Computed values

Task: estimate the optB88-vdW result for InTlF$_{2}$ (Amm2).
Answer: effective mass of electrons 0.46 m₀

Q: What does r²SCAN give for In3Al2P2Sb3 (R3m) (remark: doubtful: the gap is so narrow that the bands may be crossed or inverted)?
A: The calculated bandgap energy is 0.02 eV.

Task: estimate the r²SCAN result for MnBa$_{2}$SeO$_{6}$ (P4/mmm) (remark: not the ground state).
Answer: calculated bandgap energy 0.00 eV

Q: What does DFT-LDA give for Co$_{3}$MnHf$_{2}$ (R$\bar{3}$m) (-1.5% biaxial strain parallel to (0001), zero out-of-plane strain) (remark: doubtful)?
A: The MCA energy (positive for easy-axis anisotropy) is -0.149 meV/atom, the magnetocrystalline anisotropy energy density (positive for an easy axis) is -1.923 MJ/m³, the orbital contribution to the magnetic moment of the most magnetic element is -0.008 Bohr magnetons, the energy relative to the unstrained structure is 8.973 meV/atom and the mean in-plane normal stress in the tension-positive convention is -7.848 GPa.

Q: What does GGA-PBEsol give for Ge$_{2}$Si$_{11}$C (Imm2) (under 12 GPa pressure)?
A: The density of states within about 0.4 eV of the Fermi energy is 0.091 states/eV per atom.

Q: What does r²SCAN give for W$_{3}$CrC$_{2}$N$_{2}$ (P3m1)?
A: The density of states within about 0.2 eV of the Fermi energy is 0.328 states/eV per atom.

Q: What does HSE give for InNa$_{5}$F$_{8}$ (I$\bar{4}$)?
A: The D$_{calc}$ is 3.826 g/cm3, the mean NN distance is 2.212 angstrom, the lattice constant a is 6.937 angstrom, the c is 6.886 angstrom and the smallest separation between any indium atom and another atom is 2.125 angstrom.

Q: What does r²SCAN give for AlNi$_{2}$ (Pnma)?
A: The density of states within about 0.4 eV of the Fermi energy is 0.597 states/eV per atom.

Q: What does PET-OMat-S (machine-learned potential) give for a sheet of MgB12?
A: The formation enthalpy is 0.95 eV/atom.

Q: What does HSE give for TiLi$_{2}$Na$_{2}$S$_{2}$O$_{2}$ (C2/m)?
A: The D$_{calc}$ is 2.729 g/cm3, the mean NN distance is 2.121 angstrom, the lattice constant a is 11.77 angstrom, the b is 3.245 angstrom, the c is 8.116 angstrom and the β (conventional cell) is 126.8 °.

Task: estimate the PBEsol+DMFT result for Cr3Au5 (Cmmm) (-3% biaxial strain in the (001) plane) (remark: not the ground state).
Answer: largest local d moment surviving at long times in the paramagnet 4.382 Bohr magnetons and highest instantaneous on-site magnetic moment of the d electrons 4.459 Bohr magnetons

Q: What does MS-PBEl give for InLi$_{2}$Ce (Fm$\bar{3}$m)?
A: The total magnetic moment per atom is 0.25 μB per atom.

Q: What does GGA-PBEsol give for InBAs$_{2}$ (P3m1)?
A: The density of states within about 0.2 eV of the Fermi energy is 0.207 states/eV per atom.

Task: estimate the GGA-PBEsol result for calcium hydride (CaH$_{2}$) (P4/nmm).
Answer: bulk modulus B 46 GPa

Q: What does rVV10 give for GeH$_{3}$BCl$_{5}$PSn (P2$_{1}$/m) (under 1 GPa pressure)?
A: The effective mass of electrons is 0.99 m₀.

Q: What does EAM (force field) give for Cu$_{5}$Ag$_{3}$ (Cm)?
A: The Hill-averaged shear modulus G$_{H}$ is 28.22 GPa, the modulus of elasticity (Hill average) is 78.16 GPa, the Poisson's ratio from the Hill-averaged bulk and shear moduli is 0.385, the polycrystalline P-wave velocity is 4.019 km/s, the v$_{t}$ (polycrystal) is 1.739 km/s and the elastic-constant Debye temperature T$_{D}$ is 241.2 K.